Computed values

Sn4Co3FeLa4N4 [I-42m, No. 121]; HSE (remark: doubtful); largest single-site spin moment (m_max): 2.877 Bohr magnetons
Ti6Ga2As [P-62m], Li substituting for Ga, 16.7% Li; GGA-PBEsol; electronic DOS in a window of about ±0.4 eV centered on the Fermi energy: 0.996 states/eV per atom
Al3Ir(0001) [P6_3/mmc, No. 194], 11.6 Å thin film; r2SCAN+rVV10; electronic DOS in a window of about ±0.2 eV centered on the Fermi energy: 0.460 states/eV per atom
AlSc4YN6 [C2/m, No. 12], neutral N monovacancy (site 1 of 4), 36-atom host supercell, chemical potentials taken from the elemental phases; BEEF-vdW (remark: doubtful: it includes the strain energy of another functional's geometry); ΔEf: 3.08 eV
Mo4VSi10 [I4/mmm, No. 139]; r2SCAN+D3(BJ)-ATM+SOC; electronic DOS in a window of about ±0.4 eV centered on the Fermi energy: 0.196 states/eV per atom
AuMgBa(100) [P4/nmm, No. 129], 13.4 Å thin film; HSE; WF: 2.82 eV
Sc6SiS5 [C2/m, No. 12]; GGA-PBEsol; average volume per atom: 17.5 Å^3/atom
TaNb5As2P4 [Cm], neutral Ta-on-Nb antisite (site 4 of 5), 36-atom cell, from the pure elements; GGA-PBEsol; ΔEf: 0.20 eV